Relaxed structures from a DFT study of Al on Zn's site next to Li on Zn's site in ZnSe (F-43m)

They can include metastable forms, forms that only their symmetry keeps from distorting, and reference structures, such as a clean host or a free molecule. Many lattices were held, and may come from another functional. Learned potentials proposed many of the starting structures, and made any amorphous part.

A supercell with the defect (1 Al, 1 Li, 32 Se and 30 Zn atoms), relaxed in r2SCAN:
64
Lattice="0 11.333 0 -11.333 0 0 0 0 11.333" pbc="T T T"
Zn -11.329 0.001 0.004
Zn -8.456 2.835 0.014
Zn -2.836 2.828 0.003
Zn -5.678 5.626 0.011
Zn -11.326 5.706 0.012
Zn -8.536 8.489 0.013
Zn -2.845 8.499 0.013
Zn -5.674 11.326 0.007
Se -9.915 1.432 1.42
Se -4.236 1.402 1.412
Se -7.069 4.232 1.403
Se -1.411 4.253 1.403
Se -9.928 7.089 1.399
Se -4.25 7.082 1.422
Se -7.083 9.911 1.417
Se -1.419 9.918 1.419
Zn -8.498 0.001 2.831
Zn -5.68 2.834 2.789
Zn -0.015 2.837 2.841
Zn -2.859 5.626 2.817
Li -8.476 5.691 2.809
Zn -11.286 8.501 2.783
Zn -2.832 11.329 2.833
Zn -5.68 8.489 2.869
Se -7.086 1.432 4.248
Se -1.416 1.414 4.248
Se -9.916 9.917 4.25
Se -4.268 4.25 4.25
Se -9.952 4.273 4.285
Se -7.067 7.089 4.261
Se -1.387 7.057 4.273
Se -4.229 9.918 4.254
Zn -2.854 2.823 5.627
Zn -8.45 8.501 5.62
Zn -11.328 0.001 5.661
Zn -5.67 0.001 5.663
Zn -8.508 2.837 5.681
Al -11.324 5.64 5.658
Zn -5.68 5.705 5.659
Zn -2.845 8.508 5.699
Se -9.915 1.413 7.082
Se -4.238 1.426 7.078
Se -7.07 4.252 7.077
Se -1.4 4.277 7.066
Se -9.938 7.056 7.054
Se -4.247 7.089 7.094
Se -7.086 9.918 7.085
Se -1.412 9.928 7.078
Zn -2.839 0 8.506
Zn -11.294 2.823 8.521
Zn -5.669 2.828 8.503
Zn -8.482 5.625 8.525
Zn -2.852 5.697 8.519
Zn -5.679 8.499 8.511
Zn -0.032 8.509 8.511
Zn -8.499 11.329 8.499
Se -7.079 1.403 9.903
Se -1.412 1.425 9.905
Se -9.917 4.25 9.935
Se -4.231 4.245 9.898
Se -7.088 7.082 9.917
Se -1.428 7.091 9.913
Se -9.921 9.919 9.895
Se -4.25 9.917 9.916

A supercell with the defect (1 Al, 1 Li, 32 Se and 30 Zn atoms), relaxed in HSE06:
64
Lattice="0 11.333 0 -11.333 0 0 0 0 11.333" pbc="T T T"
Zn -11.329 0.003 0.01
Zn -8.461 2.828 0.01
Zn -2.837 2.83 0.004
Zn -5.674 5.632 0.007
Zn -11.319 5.705 0.019
Zn -8.541 8.485 0.021
Zn -2.846 8.5 0.017
Zn -5.678 11.321 0.012
Se -9.92 1.437 1.427
Se -4.234 1.398 1.413
Se -7.056 4.217 1.39
Se -1.414 4.257 1.406
Se -9.911 7.071 1.415
Se -4.254 7.084 1.428
Se -7.089 9.908 1.422
Se -1.411 9.909 1.426
Zn -8.5 0.005 2.833
Zn -5.676 2.828 2.794
Zn -2.858 5.63 2.819
Li -8.422 5.675 2.756
Zn -11.278 8.488 2.789
Zn -2.827 11.325 2.833
Zn -0.013 2.854 2.852
Zn -5.688 8.485 2.874
Se -1.414 1.416 4.249
Se -7.082 7.072 4.246
Se -7.094 1.437 4.253
Se -4.268 4.249 4.252
Se -9.935 4.304 4.268
Se -1.387 7.055 4.28
Se -9.917 9.916 4.251
Se -4.234 9.919 4.254
Zn -2.853 2.824 5.63
Zn -8.453 8.491 5.614
Zn -11.328 0.002 5.661
Zn -5.675 0.005 5.661
Zn -8.519 2.854 5.678
Al -11.317 5.645 5.652
Zn -5.687 5.704 5.651
Zn -2.85 8.513 5.701
Se -9.915 1.416 7.081
Se -4.241 1.427 7.079
Se -7.073 4.256 7.08
Se -1.39 4.283 7.057
Se -9.947 7.057 7.054
Se -4.253 7.088 7.092
Se -7.089 9.912 7.08
Se -1.416 9.932 7.081
Zn -2.843 0.004 8.509
Zn -11.297 2.823 8.52
Zn -5.671 2.83 8.504
Zn -8.487 5.63 8.524
Zn -2.847 5.7 8.513
Zn -5.682 8.499 8.513
Zn -0.036 8.515 8.516
Zn -8.499 11.326 8.494
Se -7.079 1.398 9.901
Se -1.412 1.426 9.908
Se -9.919 4.249 9.934
Se -4.229 4.247 9.895
Se -7.095 7.083 9.919
Se -1.426 7.089 9.919
Se -9.921 9.919 9.9
Se -4.251 9.916 9.918

A supercell with the defect (1 Al, 1 Li, 32 Se and 30 Zn atoms), relaxed in PBEsol:
64
Lattice="0 11.333 0 -11.333 0 0 0 0 11.333" pbc="T T T"
Zn -11.323 0.001 0.007
Zn -8.455 2.831 0.01
Zn -2.835 2.824 0
Zn -5.677 5.624 0.011
Zn -11.325 5.705 0.01
Zn -8.537 8.484 0.013
Zn -2.846 8.5 0.014
Zn -5.678 11.319 0.011
Se -9.914 1.435 1.421
Se -4.236 1.399 1.41
Se -7.067 4.226 1.4
Se -1.41 4.252 1.399
Se -9.931 7.089 1.4
Se -4.252 7.082 1.42
Se -7.086 9.903 1.419
Se -1.418 9.919 1.418
Zn -8.496 0.002 2.83
Zn -5.677 2.831 2.789
Zn -0.02 2.838 2.844
Zn -2.857 5.627 2.812
Li -8.471 5.69 2.805
Zn -11.289 8.505 2.783
Zn -2.831 11.328 2.831
Zn -5.68 8.485 2.87
Se -7.087 1.435 4.248
Se -1.417 1.413 4.248
Se -4.268 4.25 4.247
Se -9.915 9.918 4.248
Se -4.232 9.92 4.25
Se -9.947 4.267 4.28
Se -7.067 7.09 4.264
Se -1.397 7.068 4.263
Zn -2.856 2.823 5.628
Zn -8.45 8.505 5.623
Zn -11.326 0.003 5.659
Zn -5.672 0.002 5.658
Zn -8.511 2.838 5.686
Al -11.327 5.643 5.661
Zn -5.677 5.706 5.658
Zn -2.85 8.514 5.698
Se -9.914 1.413 7.084
Se -4.239 1.422 7.076
Se -7.066 4.253 7.075
Se -1.41 4.27 7.077
Se -9.929 7.068 7.064
Se -4.249 7.093 7.095
Se -7.084 9.92 7.084
Se -1.412 9.931 7.077
Zn -2.839 0 8.506
Zn -11.295 2.822 8.523
Zn -5.667 2.826 8.501
Zn -8.479 5.626 8.524
Zn -2.856 5.701 8.522
Zn -5.681 8.5 8.513
Zn -0.032 8.515 8.516
Zn -8.497 11.329 8.498
Se -7.075 1.4 9.902
Se -1.408 1.42 9.907
Se -4.232 4.242 9.898
Se -9.914 4.25 9.934
Se -7.087 7.081 9.919
Se -1.428 7.093 9.915
Se -9.916 9.92 9.898
Se -4.25 9.917 9.917

A supercell with the defect (1 Al, 1 Li, 32 Se and 30 Zn atoms), relaxed in RPBE:
64
Lattice="0 11.333 0 -11.333 0 0 0 0 11.333" pbc="T T T"
Zn -11.322 0.002 0.005
Zn -8.454 2.841 0.017
Zn -2.834 2.828 0
Zn -5.689 5.624 0.023
Zn -11.311 5.709 0.02
Zn -8.537 8.475 0.022
Zn -2.85 8.497 0.018
Zn -5.677 11.321 0.01
Se -9.914 1.438 1.422
Se -4.238 1.405 1.41
Se -7.096 4.251 1.429
Se -1.405 4.254 1.399
Se -9.901 7.063 1.43
Se -4.254 7.078 1.428
Se -7.085 9.902 1.418
Se -1.415 9.915 1.419
Zn -8.495 0.002 2.828
Zn -5.684 2.84 2.786
Zn -0.012 2.847 2.848
Zn -2.85 5.626 2.816
Li -8.485 5.675 2.818
Zn -11.281 8.495 2.782
Zn -2.832 11.327 2.831
Zn -5.69 8.477 2.874
Se -7.088 1.438 4.247
Se -1.415 1.415 4.247
Se -4.268 4.251 4.247
Se -7.099 7.063 4.236
Se -9.915 9.918 4.248
Se -4.234 9.914 4.249
Se -9.937 4.295 4.271
Se -1.385 7.06 4.27
Zn -2.852 2.828 5.628
Zn -5.688 5.707 5.643
Zn -8.45 8.496 5.616
Zn -11.325 0.003 5.658
Zn -5.672 0.004 5.657
Zn -8.515 2.846 5.678
Al -11.32 5.647 5.655
Zn -2.845 8.509 5.696
Se -9.913 1.415 7.081
Se -4.238 1.426 7.076
Se -7.066 4.254 7.071
Se -1.397 4.282 7.063
Se -9.938 7.061 7.055
Se -4.251 7.085 7.085
Se -7.085 9.916 7.081
Se -1.41 9.93 7.076
Zn -2.838 0 8.505
Zn -11.294 2.828 8.518
Zn -5.668 2.829 8.502
Zn -8.48 5.629 8.518
Zn -2.852 5.7 8.52
Zn -5.677 8.497 8.509
Zn -0.033 8.51 8.514
Zn -8.498 11.327 8.498
Se -7.079 1.405 9.905
Se -1.407 1.424 9.904
Se -4.236 4.249 9.903
Se -9.914 4.253 9.934
Se -7.087 7.081 9.917
Se -1.424 7.089 9.922
Se -9.915 9.913 9.901
Se -4.249 9.916 9.916
